a P vacancy near the interface of pseudomorphic In0.5Ga0.5As on InP(001), 2.3 Å into the InP from interface 1, at a site bonded to 4 In
functional: r²SCAN
remark: one site in one model; shallow levels aren't counted
sole stable charge state within the In0.5Ga0.5As band gap: 1 e

As vacancy near the Al2O3/cation-terminated In0.5Ga0.5As(001) interface, 7.9 Å into the In0.5Ga0.5As from interface 1, its upper cation-terminated (001) face against Al2O3
functional: HISS
remark: one site in one model; shallow levels aren't counted
sole stable charge state within the In0.5Ga0.5As band gap: 1 e